First-principles data

When InCp + CH3OH → In(CH3O) + CpH (gas phase) is calculated with CCSD(T)//ωB97X-D3(BJ) (remark: the same calculation in ωB97M-V missed its lab check on activation energies; the saddle lies below the separated products; its basis overbinds saddles with such heavy atoms, so the barrier is probably too low), the singlet TS enthalpy relative to isolated reactants (T = 298 K) is 65.2 kJ/mol. When Fe solute in Al [Fm-3m] is calculated with RPBE on r²SCAN geometries (remark: the same calculation in r2SCAN missed its lab check on differences between solutes), the activation energy for vacancy-mediated diffusion at equilibrium, referenced to the most stable site is 1.73 eV. When an O atom (bonded to 2 Ga and 1 Zn; 3.68 Å from the defect) at an O vacancy holding two H (charge 0; as two H on metals; the missing O was bonded to 2 Ga and 1 Zn; nearest metals Ga at 1.7 Å, Ga at 2.9 Å, Ga at 3.1 Å, Zn at 3.6 Å and Ga at 3.7 Å) in non-crystalline Ga-Zn oxide of metal composition Ga:Zn = 1:1 is calculated with LAK on r²SCAN geometries (remark: such values missed their lab check; a learned potential made the glass; includes a lasting rearrangement of the glass), the ¹⁷O NMR quadrupolar coupling parameter C_Q is 4.51 MHz. When a near-interface Si vacancy, SiO2 on the polar faces of 4H SiC, model no. 4 (6.4 Å into the 4H-SiC from interface 2, the C face, (000-1), of 4H-SiC against SiO2, at a site bonded to 4 C) is calculated with hybrid DFT (HSE06) (remark: one site in one model; this method missed its lab check), the isotropic hyperfine constant a_iso for C-13 on the atom carrying the most spin, charge state -2 is 66.1 MHz. We ran DD-RSH-CAM on Ir_Al in YAG (Y3Al5O12) (on the 16a site with 6 O neighbours at a mean 1.92 Å) and found that its ZPL energy for electron capture by the +1 charge state is 4.48 eV, its relaxation energy E_rel (electron capture, initial charge +1) is 1.04 eV, its average phonon energy for electron capture in charge state +1 is 88 meV, its Huang–Rhys factor S (lower bound, electron capture, q = +1) is 11.9, its classical CC-diagram barrier to nonradiative electron trapping by a defect of charge +1 is 2.83 eV and its PL peak position for radiative electron capture by the +1 charge state is 3.44 eV. When a Zn atom (with a share of the trapped electrons; neighbours O at 1.89, 2.04 and 2.07 Å; nearest metal In at 2.56 Å; 2.62 Å from the defect) at interstitial H (charge -1; as a hydroxyl; nearest metals Zn at 2.6 Å, Zn at 2.7 Å, In at 2.7 Å, Ga at 3.0 Å and Zn at 3.2 Å) in amorphous In-Ga-Zn-O (In:Ga:Zn = 2:1:2) is calculated with DFT (r2SCAN) (remark: such values missed their lab check; a learned potential made the glass; it may ionize in a larger cell; metals trap two of the electrons, and in HSE06 such forms are almost never as stable as charge +1; includes a lasting rearrangement of the glass), the electric quadrupole interaction constant C_Q(⁶⁷Zn) is 26.9 MHz and the electric field gradient asymmetry parameter is 0.55. When the reaction N2H4* → 2 NH2* on Ru(10-15) precovered with 1.2 chd per nm² (1.69 nm² cell, chd: 1,3-cyclohexadiene) is calculated with r²SCAN+rVV10//rev-vdW-DF2 (remark: the same calculation in rev-vdW-DF2 missed its lab check on clean surfaces' barriers), the transition-state energy relative to the adsorbed reactant is 0.31 eV and the reverse activation barrier from the separately adsorbed products is 2.98 eV. We ran G0W0@ωB97X-D3(BJ)//ωB97X-D3(BJ) on gaseous SiO(OH) (name: hydroxooxosilicon) (remark: not checked against measurements) and found that its BE of occupied level 1 (levels counted from the highest, degeneracies grouped) is 10.4 eV, its BE of occupied level 2 (levels counted from the highest, degeneracies grouped) is 11.6 eV, its BE of occupied level 3 (levels counted from the highest, degeneracies grouped) is 12.0 eV, its BE of occupied level 4 (levels counted from the highest, degeneracies grouped) is 13.1 eV, its BE of occupied level 5 (levels counted from the highest, degeneracies grouped) is 14.2 eV and its BE of occupied level 6 (levels counted from the highest, degeneracies grouped) is 14.4 eV. When Hf diffusion along the coincidence interface of Cu(111) with Ta-terminated WC-type TaN(0001) (matched at 4:3 surface cells, rotated by 30°, TaN strained by -0.6% and -0.6%) is calculated with DFT (r2SCAN) (remark: this method missed its lab check; an idealized interface; may depend on the cell's width), the migration energy of the Hf–vacancy pair on Cu sites along [-101] is 0.88 eV, the migration energy of the Hf–vacancy pair on Cu sites along [1-21] is 0.88 eV, the hafnium interstitial or interstitialcy migration barrier in the [-101] direction is 1.53 eV and the hafnium interstitial or interstitialcy migration barrier in the [1-21] direction is 1.53 eV. When a B_Si-Mg_Si pair in 4H-SiC (4H polytype, charge -1, spin 1, on the quasi-cubic site of Si and the quasi-cubic site of Si, about C1 symmetry, nucleus: C with 3 Si at 1.83 Å and 1 Mg at 2.09 Å, 3.6 Å from the atom with the most spin) is calculated with hybrid DFT (HSE06) (remark: the ground state is unsure), the isotropic ¹³C hyperfine coupling constant is 6.70 MHz, the anisotropic ¹³C HFC A_aniso (A∥ = A_iso + 2A_aniso) is 5.30 MHz, the net spin within the atom's Voronoi cell is 0.108 electrons, the site-projected net spin of s character (PAW sphere) is 0.004 electrons and the local p-channel spin population (PAW-sphere projection) is 0.061 electrons. We ran RPBE//rev-vdW-DF2 on the dissociation step *CC(O)CCO → *CC(C)O + *CO on the (100) facet of Ir and found that its transition-state energy relative to the adsorbed reactant is 0.42 eV. When Mn at the Ir(111)/TaN(0001) coincidence interface with N-terminated WC-type TaN (one solute atom per 1.02 nm², matched at 16:13 surface cells, rotated by 13.9°, TaN strained by 2.7% and 2.7%) is calculated with DFT (r2SCAN) (remark: not checked against measurements; an idealized interface, with no sites tried inside the TaN; the fracture surfaces are metastable), the free-surface segregation energy of a solute from a substitutional site in bulk Ir to the Ir fracture surface (negative if bound) is -1.68 eV. When an O atom (neighbours Ga at 1.82 Å (which has 4 O), Ga at 1.84 Å (4 O), Zn at 1.97 Å (4 O)) in amorphous In-Ga-Zn-O (In:Ga:Zn = 1:3:6) (defect-free, quenched sample 6) is calculated with r²SCAN ΔSCF (remark: not checked against measurements; a learned potential made the glass), the O 1s core-level shift (CLS) from the mean O binding energy in the pristine film is 0.69 eV. We ran optB88-vdW//rev-vdW-DF2 on the reaction AlH(CH3)2* → Al(CH3)2* + H* on Al-terminated RuAl(100) precovered with 1.9 tmm per nm² (1.07 nm² cell, tmm: trimethylenemethane) (remark: the same calculation in rev-vdW-DF2 missed its lab check on clean surfaces' barriers) and found that its transition-state energy relative to the adsorbed reactant is 1.51 eV, its reverse activation barrier from the separately adsorbed products is 0.78 eV, its transition-state energy referenced to the vapour-phase reactant is -0.50 eV and its transition-state energy relative to that on the clean surface, both referenced to the gas phase is 0.42 eV. When a surface O atom (bonded to H and Si, and to In of the adsorbate; donating an H bond to O; level with the adsorbate-free surface's top heavy atom) beside intact adsorbed InMe3 on low quartz SiO2(10-10) with 7.6 vicinal hydroxyls per nm² (coverage 0.76 per nm²) is calculated with HSE06 ΔSCF on r²SCAN+rVV10 geometries (remark: its lab check passed, but had no case like this), the binding energy Eb of the oxygen 1s level with respect to the vacuum level of the surface without adsorbates (calibrated to one measured line) is 538.34 eV and the ΔBE(O 1s) vs. the substrate peak is 0.25 eV. When a surface Ga atom (bonded to 3 N, and to Cl of the adsorbate; 0.1 Å below the adsorbate-free surface's top heavy atom) beside reacted AlCl3 (split into AlCl2 (on Ga and N) and Cl (on Ga)) on clean GaN(10-10) surface (coverage 1.01 per nm²) is calculated with r²SCAN+rVV10 (remark: other products may be lower), the min. Ga-N bond distance is 1.90 Å, the Ga-N bond length (max) is 1.92 Å and the Ga–Cl(ads) bond length is 2.49 Å. When Al/Mo co-doped tetragonal Hf0.5Zr0.5O2 (P42/nmc) with 12.5% Al and 6.25% Mo on the cation sites (stress-free, one quasi-random Hf13Zr13Al4Mo2O64 cell) is calculated with DFT (r2SCAN) (remark: the same calculation in r2SCAN+rVV10 missed its lab check; the tetragonal cell is distorted, and is tetragonal only on average), the energy relative to the polar o-phase (Pca2_1) is -46.2 meV per formula unit. When SiH2I2 on Si-terminated NbSi2(10-12) with 6.5 Br atoms per nm² preadsorbed (1.53 nm² cell) is calculated with rev-vdW-DF2 (remark: this method missed its lab check on clean surfaces; the surface itself rearranges), the surface binding energy of the adsorbate, Eb (negative if bound) is -0.46 eV. When a free-standing (-111) film of 6 cation layers cut from monoclinic (P21/c) ZrO2 (with 2 H2O taken up on each face, doped with 1 Al for Zr and 1 interstitial H per 44 Å² cell, dopants in the second cation layer) is calculated with r²SCAN on r²SCAN+rVV10 geometries (remark: not checked against measurements; sensitive to the arrangement of H), the doping-induced change in the vacuum level difference (dopant-side surface minus opposite surface) is -0.11 eV. We ran r²SCAN+rVV10 on the reaction Si-C + HBr → Si-Br + H-C of one molecule with one Si-C bond in organosilicate glass (SiCOH) with 25% of its bridges as Si-CH2-Si (Si32C16O48H32 model) (at one 1.84 Å bond picked as typical, with the attacked Si bonded to 3 O and 1 C, and the leaving C to 2 H and 2 Si at angles of 110°, 110° and 110° to the bond) (remark: barely checked against measurements; the glass is a bond-switching model; probably about 0.2 eV too low, to judge by coupled cluster on molecules) and found that its transition state energy ETS (referenced to the free gas and pristine glass) is 1.72 eV and its activation barrier ΔE‡ referenced to the molecule's most stable precursor state at the bond is 2.23 eV. We ran HSE06-D3(BJ)//r²SCAN+rVV10 with a CCSD(T) cluster correction on the reaction Si-H* + SiH2(NMe2)2 → Si-SiH2(NMe2)* + HNMe2 (ligand exchange on a hydrogen-ended surface) on H:Si(100)-2×1 with both atoms of every dimer singly terminated (1.18 nm² cell) (remark: not checked against measurements; includes a rearrangement after desorption; the by-product is still bonded) and found that its desorption energy E_des of the gaseous product is -0.23 eV. We ran HISS on an N dangling bond (backed by two Si) near the interface of SiO2 on Si3N4 (model 2) (2.9 Å into the amorphous Si3N4 from interface 2) (remark: one site in one model; the same calculation in HSE06 missed its lab check) and found that its (0/-1) charge transition level above the VBM of amorphous Si3N4 is 1.67 eV. We ran r²SCAN molecular dynamics on one impact of a neutral 25 eV Ar atom on initially bare monoclinic HfO2(-111), after adding 10.7 HCl per nm² (incident along the normal, on a line that passes 1.65 Å from Cl 1.4 Å below the top and 0.67 Å from H 4.0 Å below the top, slab at 0 K, depths below the host's highest atom, negative above it) (remark: the total energy wasn't well conserved; one trajectory, not a mean) and found that its ΔPE at 36.9 fs is 0.43 eV, its ΔPE at 42.9 fs is 1.18 eV, its ΔPE at 79.1 fs is 9.95 eV, its ΔPE at 183.7 fs is 13.95 eV, its ΔPE at 365.9 fs is 10.22 eV and its ΔPE at 504 fs is 8.33 eV. We ran HSE06 (partly with r²SCAN force constants) + T-matrix and Boltzmann transport on Te_Ge in diamond-cubic Ge (charge +1, 1 unpaired electron, no free-carrier scattering, 1e20 defects/cm³) (remark: the same calculation in r2SCAN missed its lab check on dopants that give free carriers; leaves out scattering by the defect's spin or reorientation; from a small supercell, whose images affect the defect strongly) and found that its lattice thermal conductivity (T = 300 K, boundary mean free path Λb = 20 nm) is 6.91 W/(m K), its lattice thermal conductivity (T = 300 K, boundary mean free path Λb = 100 nm) is 13.0 W/(m K) and its lattice thermal conductivity (T = 300 K, boundary mean free path Λb = 1000 nm) is 21.4 W/(m K).